When NbCrAs2 in P-3m1 is calculated with r²SCAN, the highest magnetic moment on any atom is 3.05 Bohr magnetons, the μ0M is 0.57 T, the modulus of the electron spin polarization P(EF) is 22 % and the min(E_non-FM) − EFM is 16 meV per magnetic atom. We ran r²SCAN on the (101) surface of Rb3LaF6 in P21/c and found that its surface formation energy is 0.27 J m-2. We ran r²SCAN+rVV10 on Fe2ScSbS5 in P1 and found that its ρ is 3.76 g/cm^3, its E_hull (compound itself excluded from the hull) is 123 meV/atom and its crystal binding energy relative to isolated atoms is 4.42 eV/atom. We ran r²SCAN+DMFT at 600 K with a fixed double counting on Mn3Pt in P63/mmc and found that its relative DMFT spectral weight of the magnetic ions at the poorer gap edge (taken as 0 for no gap or a gap set by a wide band) is 0.00 %.